compound, system, method, remark, formation energy (against H2O(g) and H2(g)) [eV], change in adsorption energy from the clean surface (positive if weaker) [eV]
OH adsorbed on Rh(111) precovered with 6.0 O per nm², 1.01 nm² cell, optB88-vdW//rev-vdW-DF2, the same calculation in rev-vdW-DF2 missed its lab check on clean surfaces, 0.32, 0.37